First-principles data

compound	symmetry	case	theory	remark	result
a 3-atom Mo cluster on bare α-Al2O3(0001)	-	lowest form found, unreacted with the surface	r²SCAN+rVV10	this method missed its lab check; the flat form isn't level	E_b = [n E_adatom/slab − E_cluster/slab − (n − 1) E_slab]/n 1.79 eV; energy cost of splitting off one atom as an isolated adatom 2.76 eV; energy per atom relative to the bulk metal 2.91 eV; binding energy per atom relative to free atoms (positive = bound) 3.07 eV
amorphous InGaZnO4 (a-InGaZnO4)	-	O atom (bonded to 4 Zn; 2.90 Å from the defect) at an O vacancy holding two H (charge 0; as two H on metals; the missing O was bonded to 3 In and 1 Zn; nearest metals In at 2.1 Å, In at 2.3 Å, Zn at 2.3 Å, In at 2.4 Å and Zn at 2.9 Å)	DFT (r2SCAN)	such values missed their lab check; a learned potential made the glass; includes a lasting rearrangement of the glass	nuclear quadrupole coupling constant C_Q of ¹⁷O 2.89 MHz; quadrupole asymmetry parameter η 0.46
monoclinic hafnium oxide	P21/c, No. 14	Hf-site P, net spin 0 μB at charge +1 and 1 μB at charge 0, in a metastable form at charge 0	DD-r²SCAN	one charge is never the lowest (negative U); the host also self-traps holes; such values missed their lab check	emission linewidth at 0 K for hole capture by the 0 charge state 0.55 eV
bare TiN(100) surface	-	full inhibitor layer of pentanenitrile (bound by BuCN → C5H8N* + ½ H2), 1.78 nm² cell, 2.8 molecules per nm²	RPBE//r²SCAN+rVV10	r2SCAN+rVV10 missed its lab check on layers' densities and losses	mean per-molecule reaction energy (ΔE) 0.35 eV; reaction energy for reinstating the most weakly bound molecule in the layer 0.45 eV
HF-induced splitting of Si(SiH3)2(OH)-GeH3 (SiGe model cluster) at its Si–Ge bond under aqueous conditions	-	3 further explicit waters, etchant at 1 mol/L, associative path	ωB97M-V/SMD//B3LYP-D4	this method missed its lab check	reactant complex (RC) electronic energy relative to infinitely separated reactants -33.6 kJ mol⁻¹; E_el(TS1) − E_el(separated reactants) for Si–F bond formation with 2 H transfers 0.9 kJ mol⁻¹; electronic energy of the first intermediate (adduct) relative to the separated reactants -8.1 kJ mol⁻¹; electronic energy of the silicon–germanium bond cleavage transition state (TS2) referenced to the infinitely separated reactants 17.2 kJ mol⁻¹; electronic energy of the post-cleavage intermediate Int2 (new ligand on the central atom) relative to the separated-reactant asymptote 16.2 kJ mol⁻¹; relative electronic energy of TS3 (transfer of 2 H, separated reactants = 0) 27.0 kJ mol⁻¹
HCOOH* → CHOH* + O* on Rh(111) precovered with 3.0 CH2CHCH2/nm²	-	1.01 nm² cell	optB88-vdW//rev-vdW-DF2	not checked against measurements	ΔE_r (each adsorbed species calculated separately) 0.16 eV
hydroxylated monoclinic ZrO2(-111), with 2.3 terminal OH, 2.3 bridging OH and 2.3 H2O per nm²	-	etch step *Zr + *OH + HCl(g) → *Zr-Cl + H2O(g) (HCl turning OH into H2O), 1.33 nm² cell	r²SCAN+rVV10	-	vacuum-referenced highest occupied eigenvalue of the slab prior to the step -6.65 eV; vacuum-referenced lowest unoccupied eigenvalue of the slab prior to the step -2.17 eV; position of the slab's highest occupied electronic level after the step and loss of any gaseous product (vacuum level set to zero) -6.84 eV; lowest unoccupied energy level of the slab relative to vacuum after the reaction step and removal of any gaseous product -2.40 eV
reaction [MoO2(C6H5O2)(OH)(H2O)] + C6H6O2 ⇌ [MoO2(C6H5O2)2] + 2 H2O in aqueous solution	-	ligand, in any protonation state: catecholate	LC-ωPBE-D3(BJ)/SMD//B3LYP-D4 with no outer waters	not checked against measurements, and ωB97M-V/SMD's mean absolute error on binding constants is 8.1 log units	decimal logarithm of the equilibrium constant K at 25 °C 1.2
α-cristobalite SiO2(101) with 4.9 single silanols per nm²	-	etch step (*NH)3SiF + H(g) → (*NH)2SiHF + *NH• (H• breaking the Si-N back bond, from the Si side; NH in place of three of the site's O neighbours), 1.63 nm² cell	r²SCAN+rVV10	not checked against measurements	adsorption energy of the reactant in the initial state, negative when bound -0.10 eV; reaction energy relative to the separated reactants, at the most favorable site found 1.05 eV
non-crystalline In–Ga–Zn oxide with [In]:[Ga]:[Zn] = 5:1:6	-	O atom (of a hydroxyl; neighbours Zn at 2.06 Å (which has 4 O), Zn at 2.11 Å (4 O), In at 2.25 Å (6 O); H at 1.001 Å; 1.0 Å from the defect) at interstitial H (charge +1; as a hydroxyl; nearest metals Zn at 2.4 Å, Zn at 2.5 Å, In at 2.5 Å, Zn at 2.5 Å and Ga at 2.6 Å)	DFT (r2SCAN)	not checked against measurements; a learned potential made the glass; without the cell's charged background, about 0.2 eV higher per unit of positive charge; with the core hole its sign may differ	ΔE_B(O 1s, initial state) with respect to the pristine-film O average 0.76 eV; initial-state O 1s core-level binding energy shift relative to the same atom in the defect-free structure 1.42 eV
the aqueous cleavage of the Si-Si bond of Si(AsH2)(SiH3)(OH)-SiH3 (a cluster model of silicon with arsenic) by water	-	3 further explicit waters, in pure water, an alternative to the lowest path found, associative path	ωB97M-V/C-PCM//B3LYP-D4	this method missed its lab check	activation free energy at 25 °C (largest rise from the reactants or any earlier minimum) 119.4 kJ mol⁻¹
the gas-phase reaction WF6 + cyclo[OSiH2OSiH2] → W(OSiH2OSiH2F)F5	-	second reactant: a molecular model of a siloxane ring of two Si; surface modeled: silica	transition-state theory with Eckart tunneling on ωB97M-V//ωB97X-D3(BJ)	not checked against measurements; overstated, as the saddle lies below the reactants	common logarithm of the high-pressure limiting rate coefficient in cm³ molecule⁻¹ s⁻¹ at 100 °C -14.0; common logarithm of the high-pressure limiting rate coefficient in cm³ molecule⁻¹ s⁻¹ at 200 °C -14.1; common logarithm of the high-pressure limiting rate coefficient in cm³ molecule⁻¹ s⁻¹ at 300 °C -14.1; common logarithm of the high-pressure limiting rate coefficient in cm³ molecule⁻¹ s⁻¹ at 400 °C -14.1
β-Si3N4(0001) with NH2 and NH coverages of 6.0 and 6.0 nm⁻²	-	etch step (*N)2(*NH)Si(CH3) + H2O(g) → (*N)2Si(CH3)(OH)···*NH2 (H2O adding across the Si-N back bond (to *NH)), 1.50 nm² cell	rev-vdW-DF2//r²SCAN+rVV10	not checked against measurements	energy of adsorption before reaction (negative = favourable) -0.47 eV; product energy relative to the separated reactants 1.11 eV
gaseous Co(acac)2⁻	-	triplet, anion of: bis(acetylacetonato)cobalt	ωB97X-D3(BJ)	a ground state's spin is unsure	q_Hirshfeld(Co) 0.09 e; Hirshfeld charge on each acetylacetonato ligand -0.54 e; Hirshfeld spin density on Co 1.97; Hirshfeld spin population on each acetylacetonato ligand 0.02
non-crystalline In–Ga–Zn oxide with [In]:[Ga]:[Zn] = 5:1:3	-	In atom (bonded to 5 O; 3.58 Å from the defect) at interstitial H (charge +1; as a hydroxyl; nearest metals In at 2.5 Å, In at 2.5 Å, In at 3.0 Å, In at 3.0 Å and In at 3.0 Å)	DFT (r2SCAN)	such values missed their lab check, which had only other elements; a learned potential made the glass	indium-115 quadrupolar coupling C_Q 238 MHz; quadrupole asymmetry parameter η 0.44
gas-phase reaction GaH3(PH3) → GaH3 + PH3	-	-	a collision-limit estimate on ωB97M(2)//PBE0-D3(BJ)	not checked against measurements	log₁₀ of the upper-bound high-pressure-limit rate coefficient in s⁻¹ at 200 °C 10.9; log₁₀ of the upper-bound high-pressure-limit rate coefficient in s⁻¹ at 300 °C 11.8; log₁₀ of the upper-bound high-pressure-limit rate coefficient in s⁻¹ at 400 °C 12.3
gas-phase dissociative electron attachment e⁻ + NiCpH → NiH⁻ + Cp	-	-	r²SCAN-D4//ωB97X-D3(BJ)	not checked against measurements; a ground state's spin is unsure	thermochemical reaction threshold ΔE(0 K) 2.48 eV
near-interfacial V_O defect with one Cl atom added, a-SiO2 on a-InGaZnO4, model #2	-	0.5 Å into the amorphous InGaZnO4 from interface 1	hybrid DFT (HSE06)	one site in one model; includes a wider rearrangement of the stack; not checked against measurements	E_bind of Cl (isolated-atom reference, positive = stable against loss of the atom), same charge +1 with and without the atom 4.28 eV
OH-covered Cu2O(100) (5.6 bridging OH per nm²), a model for native Cu oxide	-	reaction Mo(CO)6 → Mo(CO)5* + CO, 1.43 nm² cell, gas at 10 Pa	transition-state theory on HSE06-D3(BJ)//r²SCAN+rVV10	r2SCAN+rVV10 missed its lab check on sticking probabilities	log10 of the net turnover frequency in s⁻¹ at 150 °C, neglecting competing reactions -8.1; log10 of the net turnover frequency in s⁻¹ at 250 °C, neglecting competing reactions -6.8; log10 of the net turnover frequency in s⁻¹ at 350 °C, neglecting competing reactions -5.8; log10 of the net turnover frequency in s⁻¹ at 450 °C, neglecting competing reactions -5.1
gaseous Ir(O2CH)2	-	name: bis(formato)iridium	ωB97M-V without VV10//ωB97X-D3(BJ)	not checked against measurements	mean static electronic polarizability ⟨α⟩ 10.3 Å^3
bare Ru(0001)	-	reaction Hf(OtBu)4 → C16H35HfO4* + H* (by C-H scission; Hf(OtBu)4 = tetrakis(tert-butoxo)hafnium) at a full inhibitor layer of pyridine (bound by pyridine → pyridine*; 2.5 per nm²), 1.57 nm² cell	r²SCAN+rVV10	not checked against measurements; the inhibitors move aside, over an unknown barrier	saddle-point energy relative to the isolated reactants 0.53 eV; activation energy from the adsorbed state 1.76 eV; shift of the transition-state energy by the inhibitor, inhibited less uninhibited surface, each at its best site 2.84 eV; ΔE, separated reactants → adsorbed products -0.29 eV
gaseous InCl2I	-	name: dichloroiodoindium	r²SCAN-D4//ωB97X-D3(BJ)	not checked against measurements; probably a little low, as the bonds to iodine come out too short	vertical electron affinity (VEA) 1.22 eV; vertical detachment energy (VDE) of the anion 3.32 eV
surface decomposition of CH2OH* to CHOH* + H* on the Si termination of CoSi2(111)	-	-	harmonic transition-state theory on rev-vdW-DF2	this method missed its lab check on barriers	base-10 logarithm of the forward reaction rate constant in s⁻¹ at 200 °C 9.1; base-10 logarithm of the forward reaction rate constant in s⁻¹ at 300 °C 9.7; base-10 logarithm of the forward reaction rate constant in s⁻¹ at 400 °C 10.1; common logarithm of the rate constant of the back reaction in s⁻¹ per site, at 300 °C and unit coverages 9.7
antiperovskite Ni3CdN	-	r2SCAN structure	PBEsol + Boltzmann transport with a constant mean free path	the same calculation in r2SCAN missed its lab check; the mean Hall coefficient's sign depends on the scattering that is assumed	ordinary Hall coefficient for ω_cτ ≪ 1 at 295 K (R_H < 0 for electrons) 0.587 ×10⁻¹⁰ m³/C
bare NiAl(110)	-	O atom (bonded to C, and to 2 Al of the surface) of intact adsorbed acetone, coverage 1.08 per nm²	RPBE ΔSCF on r²SCAN+rVV10 geometries	its lab check passed, but had no case like this	O 1s core-level binding energy (CLBE, Fermi-level reference, aligned to one measured peak) 531.19 eV
diamond-cubic germanium	Fd-3m, No. 227	complex of a single vacancy and interstitial F, net spin 2 μB at charge -1 and 1 μB at charge -2	DD-r²SCAN	the spin is unsure; the carrier changes its orbital on the way; one vibration describes it poorly; from an extrapolated curve; such barriers missed their lab check, and real ones can be far lower	classical electron capture barrier at charge -1 from the configuration coordinate diagram 0.00 eV
N on O's site in amorphous Ga-Zn oxide (Ga:Zn = 2:1)	-	at an O site originally bonded to Ga at 1.85 Å, Ga at 1.90 Å, Ga at 1.90 Å	hybrid DFT (HSE06)	a learned potential made the glass; not checked against measurements, and a related check on crystals missed; a single hole may be bound too weakly; one site in one model	E_CBM - E(0/+) 1.29 eV; E_CBM - E(-/0) 1.78 eV; E(0/+) - E_VBM 1.99 eV; E(-/0) - E_VBM 1.50 eV
the gas-phase ion-pair formation e⁻ + SeMe(NHMe) → Se(NHMe)⁺ + CH3⁻ + e⁻	-	-	B2GP-PLYP-D3(BJ)//ωB97X-D3(BJ)	not checked against measurements	thermochemical reaction threshold ΔE(0 K) 10.25 eV
V_O in amorphous In-Zn-O (In:Zn = 2:1 at. ratio)	-	168-atom sample no. 3	DD-PBE0	a learned potential made the glass; not checked against measurements; corrected for the glass's own relaxation	depth of the thermodynamic transition level ε(+2/0) below the CBM, using the most stable site for each charge -0.15 eV
HF-induced Si–H bond breaking in the silicon model cluster Si(SiH3)3–H in water	-	3 further explicit waters, etchant at 1 mol/L, direct path with no adduct	ωB97M-V/C-PCM//B3LYP-D4	this method missed its lab check; the change with temperature is unreliable	log10 of the Eyring rate constant per bond (s⁻¹) at 80 °C and 1 M etchant -5.9
surface reaction CCCCC_ads → CCC_ads + C2_ads on Mo3Si(110), Si termination	-	-	RPBE//rev-vdW-DF2	the barrier may be far too high, as the path may not begin at the reactant's lowest pose	activation barrier relative to the adsorbed reactant 1.51 eV
gaseous GeOCl2⁻	-	doublet, anion of: dichlorooxogermanium	ωB97X-D3(BJ)	-	vibrational zero-point energy 0.125 eV